## Sc2IrGa6 [Cmmm]
r2SCAN results
magnitude of e²qQ/h at the Ir site: 243 MHz
max. NQR freq. (Ir): 131 MHz

## Rb3GdV2O8 [P-3m1]
r2SCAN with spin–orbit coupling results
μ_orb of Gd (spins ∥ c): 0.016 μ_B
gadolinium orbital moment m_orb for S ∥ a: 0.016 μ_B

## silver tantalate [R-3c], substitutional W impurity at the Ta site (W_Ta)
r2SCAN with HSE06 band edges results
remark: further charges may be stable
(+/0) thermodynamic transition level above the valence band edge: 3.01 eV
(+/0) thermodynamic transition level below the conduction band edge: 0.37 eV
(0/2−) thermodynamic transition level above the valence band edge: 3.27 eV
(0/2−) thermodynamic transition level below the conduction band edge: 0.10 eV

## Sr4Ca3Ag2 [C2/m]
r2SCAN results
Sr-4d N(E_F) per eV per Sr atom: 0.57
Ca-3d N(E_F) per eV per Ca atom: 0.39
Ag-4d N(E_F) per eV per Ag atom: 0.017